When the etch step (*O)2Si(CH3)2 + HF(g) + HF(g) → (*O)2SiF(CH3) + CH4(g) + HF(g) (HF replacing CH3, with a second HF as the proton's relay) on amorphous SiO2 functionalized with Si-CH3 at 4.1 groups per nm² (Si center, neighbors before reaction O (1.64 Å), O (1.65 Å), C (1.84 Å) and C (1.85 Å), scission of the 1.85 Å bond, 1.45 nm² cell) is calculated with RPBE//r2SCAN+rVV10 (remark: not checked against measurements; may include the release of crowding strain; one patch of a glass that a learned potential made; one site of one small amorphous model), the E_rxn (non-interacting products minus non-interacting reactants) is -1.68 eV and the ΔE (separated reactants → adsorbed products) is -1.49 eV. We ran r2SCAN+rVV10 on a cluster of 2 Al atoms on a single layer of 1T-PtSe2 (lowest-energy flat-lying configuration) and found that its shortest Al-Al distance in the cluster is 2.86 Å, its closest contact with a surface Se atom is 2.58 Å, its Σq_Bader over the cluster atoms is 1.57 e, its cluster-projected net spin moment, Hirshfeld scheme is 0.0 μB and its E_adh (vs. isolated cluster at its as-adsorbed geometry, positive if bound) is 2.61 eV. When the extrinsic (extra-plane) stacking fault on (111) in boron nitride [No. 216] is calculated with r2SCAN meta-GGA, the dilatation normal to the fault plane is 0.037 Å and the −eΔφ across the fault, going toward the cation face (φ = electrostatic potential) is 0.082 eV. When a freestanding (112)-oriented tetragonal Hf0.5Zr0.5O2 (P42/nmc) thin film with a thickness of 8 cation layers (indexed with a = 3.6 Å, b = 3.6 Å, c = 5.2 Å, alternating Hf/Zr layers, coverage of 3 H2O per 37 Å² surface cell on each side) is calculated with PBEsol on r2SCAN+rVV10 geometries (remark: not checked against measurements; it may have no barrier to the lower form; some molecules are loosely bound and turn easily; sensitive to the arrangement of H; only metastable), the magnitude of the vacuum-level step across the film is 0.01 eV. We ran r2SCAN+rVV10 on tetragonal (P42/nmc) HfO2 with Sc on 12.5% of the cation sites and compensating vacancies on 3.12% of the O sites (clamped to the polar phase's (111) plane at -2% biaxial strain, in its own lowest orientation, one quasi-random Hf28Sc4O62 cell) (remark: the tetragonal cell is distorted, and is tetragonal only on average) and found that its volume per cation is 32.58 Å³ and its (σxx + σyy)/2 with z along the plane normal, tensile positive is -2.5 GPa. We ran DFT (PBEsol) on the N_{S}–Cl_{S} pair in 2H-tungsten(IV) sulfide (C_3v-symmetric center with charge 0, 2H host at measured lattice parameters) and found that its ⟨d(N–W)⟩ over 3 W neighbors of the defect N is 1.997 Å. When Ni on W's site in 2H-WSe2 [P63/mmc] (in the growth that favours it most, with chemical potentials relative to the elements of -0.5 eV for Ni and -1.26 eV for W) is calculated with r2SCAN+rVV10 with HSE06 band edges (remark: not checked against measurements), the formation energy (charge +2, Fermi level at VBM) is 2.88 eV, the formation energy (charge +1, Fermi level at VBM) is 2.53 eV, the formation energy (charge 0, Fermi level at VBM) is 2.70 eV, the formation energy (charge -1, Fermi level at VBM) is 3.41 eV, the formation energy (charge -2, Fermi level at VBM) is 4.68 eV and the formation energy (charge -3, Fermi level at VBM) is 6.45 eV. We ran CCSD(T)//ωB97X-D3(BJ) on the gas-phase dissociative electron attachment e⁻ + SiH3Et → SiH2Et + H⁻ (remark: not checked against measurements) and found that its reaction threshold energy from thermochemistry at 0 K is 3.21 eV. When the reaction Si-C + H2 → Si-H + H-C of one molecule with one Si-C bond in H-free amorphous silicon oxycarbide with 9 at.% C (Si42C10O64 model) (Si–C 1.89 Å, one bond taken as typical, target Si linked to 2 O and 2 C, outgoing C linked to 4 Si at 84°/103°/112° to the bond) is calculated with r2SCAN+rVV10 (remark: the glass is a bond-switching model; other bonds change too), the zero-point energy correction to the transition-state energy relative to the free gas and the empty glass is 0.16 eV. When Al on the Si site at the (011) twin boundary in MnP-type NiSi (areal solute density 3.01 atoms/nm²) is calculated with PBEsol + Landauer transport (remark: the same calculation in r2SCAN missed its lab check on pure metals' clean boundaries; the solute hardly binds there; the solute's site lies off the boundary plane; may not be converged), the solute-induced increase in specific grain boundary resistance is 0.47 fΩ m², the ASR (area-specific resistance) is 2.25 fΩ m², the average electron reflection coefficient is 56.2 % and the areal Landauer conductance is 0.2496 ×10¹⁵ S/m². We ran PBEsol + defect scattering theory on Ag on Au's site in Au [Fm-3m] (remark: spin-orbit coupling would change it) and found that its specific residual resistivity (dilute limit) is 0.220 μΩ cm per at.%. When the reaction CH3* → CH2* + H* (decomposition of an adsorbed fragment; the group's H moves to a surface Si atom that is two bonds from its site, and its C atom bonds to a surface Si atom that is bonded to its site) at the two atoms of one dimer (Si-CH3 and Si-H) on Si(001)-(2×1), bare except at the reaction site (2.36 nm² surface cell) is calculated with HSE06-D3(BJ)//r2SCAN+rVV10 (remark: r2SCAN+rVV10 missed its lab check on barriers; a bare dimer is flat rather than buckled in some state; a state with two lone dangling bonds may have a lower, spin-polarized form), the activation energy is 2.21 eV and the reverse barrier is 1.78 eV.